| crystal | case | theory | result |
|---|---|---|---|
| [Mn(C<sub>6</sub>H<sub>6</sub>O<sub>7</sub>)(H<sub>2</sub>O)<sub>3</sub>] in aqueous solution | octahedral, sextet, ligand bound by 1 alcohol OH and 2 carboxyl O, protonated at carboxyl O and coordinated alcohol O; ligand, in any protonation state: citrate | ωB97M-V/SMD//B3LYP-D4 with no outer waters | HOMO energy level (E<sub>HOMO</sub>) -9.030 eV; lowest unoccupied MO energy (orbital may be spatially diffuse) 0.507 eV; solvation energy ΔE<sub>solv</sub> in implicit solvent -301.7 kJ mol⁻¹; dipole moment 28.78 D |
| Cu(C<sub>5</sub>H<sub>7</sub>O<sub>2</sub>)<sub>2</sub>⁻ (aq) | distorted trigonal planar, singlet, ligand bound by 1 C and 2 carbonyl O; ligand, in any protonation state: acetylacetonate | ωB97M-V/SMD//B3LYP-D4 with no outer waters | HOMO energy level (E<sub>HOMO</sub>) -8.123 eV; lowest unoccupied MO energy (orbital may be spatially diffuse) 0.908 eV; solvation energy ΔE<sub>solv</sub> in implicit solvent -259.8 kJ mol⁻¹; electric dipole moment μ (centre-of-mass origin) 13.26 D |
| aqueous species Mn(C<sub>3</sub>H<sub>2</sub>O<sub>4</sub>)(H<sub>2</sub>O)<sub>4</sub>⁺ | octahedral, quintet, ligand bound by 2 carboxyl O; ligand, in any protonation state: malonate | ωB97M-V/SMD//B3LYP-D4 with no outer waters | HOMO energy level (E<sub>HOMO</sub>) -10.455 eV; lowest unoccupied MO energy (orbital may be spatially diffuse) -1.642 eV; solvation energy ΔE<sub>solv</sub> in implicit solvent -491.8 kJ mol⁻¹; electric dipole moment μ (centre-of-mass origin) 24.92 D |
| Zr(H<sub>3</sub>SiO<sub>4</sub>)<sub>2</sub>(H<sub>2</sub>O)<sub>6</sub>²⁺ (aq) | dodecahedral, singlet, ligand bound by 2 O, protonated at O ×6; ligand, in any protonation state: silicate | ωB97M-V/SMD//B3LYP-D4 with no outer waters | HOMO energy level (E<sub>HOMO</sub>) -11.260 eV; lowest unoccupied MO energy (orbital may be spatially diffuse) 0.272 eV; solvation energy ΔE<sub>solv</sub> in implicit solvent -1001.1 kJ mol⁻¹; electric dipole moment μ (centre-of-mass origin) 26.45 D |
| aqueous [Pt(NH3)(OH)4(H2O)] | octahedral, singlet | ωB97M-V/SMD//B3LYP-D4 with no outer waters | HOMO energy level (E<sub>HOMO</sub>) -9.859 eV; lowest unoccupied MO energy (orbital may be spatially diffuse) 0.469 eV; solvation energy ΔE<sub>solv</sub> in implicit solvent -154.8 kJ mol⁻¹; dipole moment 8.32 D |
| Rh(C<sub>3</sub>H<sub>4</sub>N<sub>2</sub>)(OH)(H<sub>2</sub>O)<sub>4</sub>²⁺ (aq) | octahedral, singlet, ligand bound by 1 ring N, protonated at ring N; ligand, in any protonation state: pyrazole | ωB97M-V/SMD//B3LYP-D4 with no outer waters | HOMO energy level (E<sub>HOMO</sub>) -9.890 eV; lowest unoccupied MO energy (orbital may be spatially diffuse) -0.058 eV; solvation energy ΔE<sub>solv</sub> in implicit solvent -869.8 kJ mol⁻¹; electric dipole moment μ (centre-of-mass origin) 6.26 D |
| aqueous [CeF3(OH)(H2O)3] | pentagonal bipyramidal, singlet | ωB97M-V/SMD//B3LYP-D4 with no outer waters | HOMO energy level (E<sub>HOMO</sub>) -11.078 eV; lowest unoccupied MO energy (orbital may be spatially diffuse) -0.812 eV; solvation energy ΔE<sub>solv</sub> in implicit solvent -190.4 kJ mol⁻¹; dipole moment 9.46 D |
| aqueous [Pt(C10H12N2O8)]²⁻ | square planar, singlet, ligand bound by 2 amine N and 2 carboxyl O; ligand, in any protonation state: ethylenediaminetetraacetate | ωB97M-V/SMD//B3LYP-D4 with no outer waters | HOMO energy level (E<sub>HOMO</sub>) -9.018 eV; lowest unoccupied MO energy (orbital may be spatially diffuse) 0.803 eV; solvation energy ΔE<sub>solv</sub> in implicit solvent -720.2 kJ mol⁻¹; electric dipole moment μ (centre-of-mass origin) 12.44 D |
| [RuO<sub>3</sub>(C<sub>2</sub>H<sub>5</sub>NO<sub>2</sub>)(H<sub>2</sub>O)] in aqueous solution | trigonal bipyramidal, triplet, ligand bound by 1 amine N, protonated at carboxyl O; ligand, in any protonation state: glycinate | ωB97M-V/SMD//B3LYP-D4 with no outer waters | HOMO energy level (E<sub>HOMO</sub>) -9.540 eV; lowest unoccupied MO energy (orbital may be spatially diffuse) -0.958 eV; solvation energy ΔE<sub>solv</sub> in implicit solvent -138.8 kJ mol⁻¹; dipole moment 4.79 D |
| aqueous species Co(C<sub>2</sub>H<sub>4</sub>NO<sub>2</sub>)(OH)(H<sub>2</sub>O)<sub>3</sub>⁺ | octahedral, singlet, ligand bound by 1 amine N and 1 carboxyl O; ligand, in any protonation state: glycinate | ωB97M-V/SMD//B3LYP-D4 with no outer waters | HOMO energy level (E<sub>HOMO</sub>) -10.333 eV; lowest unoccupied MO energy (orbital may be spatially diffuse) 0.052 eV; solvation energy ΔE<sub>solv</sub> in implicit solvent -428.8 kJ mol⁻¹; electric dipole moment μ (centre-of-mass origin) 17.66 D |
| aqueous species Cu(C<sub>2</sub>H<sub>6</sub>O<sub>2</sub>)(H<sub>2</sub>O)<sub>2</sub>⁺ | distorted T-shaped, singlet, ligand bound by 1 alcohol OH, protonated at alcohol O and coordinated alcohol O; ligand, in any protonation state: ethylene glycol | ωB97M-V/SMD//B3LYP-D4 with no outer waters | HOMO energy level (E<sub>HOMO</sub>) -8.880 eV; lowest unoccupied MO energy (orbital may be spatially diffuse) 0.485 eV; solvation energy ΔE<sub>solv</sub> in implicit solvent -264.8 kJ mol⁻¹; electric dipole moment μ (centre-of-mass origin) 5.90 D |
| Fe(C<sub>3</sub>H<sub>2</sub>O<sub>4</sub>)(OH)(H<sub>2</sub>O)<sub>2</sub>⁻ (aq) | trigonal bipyramidal, quintet, ligand bound by 2 carboxyl O; ligand, in any protonation state: malonate | ωB97M-V/SMD//B3LYP-D4 with no outer waters | HOMO energy level (E<sub>HOMO</sub>) -8.001 eV; lowest unoccupied MO energy (orbital may be spatially diffuse) 0.698 eV; solvation energy ΔE<sub>solv</sub> in implicit solvent -386.8 kJ mol⁻¹; electric dipole moment μ (centre-of-mass origin) 14.59 D |
| aqueous [Zr(C6H4NO2)(OH)3(H2O)] | distorted octahedral, singlet, ligand bound by 1 carboxyl O and 1 ring N; ligand, in any protonation state: picolinate | ωB97M-V/SMD//B3LYP-D4 with no outer waters | HOMO energy level (E<sub>HOMO</sub>) -10.053 eV; lowest unoccupied MO energy (orbital may be spatially diffuse) 0.071 eV; solvation energy ΔE<sub>solv</sub> in implicit solvent -155.4 kJ mol⁻¹; dipole moment 13.59 D |
| aqueous species Bi(C<sub>2</sub>H<sub>4</sub>NO<sub>2</sub>)(OH)(H<sub>2</sub>O)<sub>3</sub>⁺ | pentagonal pyramidal, singlet, ligand bound by 1 amine N and 1 carboxyl O; ligand, in any protonation state: glycinate | ωB97M-V/SMD//B3LYP-D4 with no outer waters | HOMO energy level (E<sub>HOMO</sub>) -10.269 eV; lowest unoccupied MO energy (orbital may be spatially diffuse) 0.623 eV; solvation energy ΔE<sub>solv</sub> in implicit solvent -423.4 kJ mol⁻¹; electric dipole moment μ (centre-of-mass origin) 17.70 D |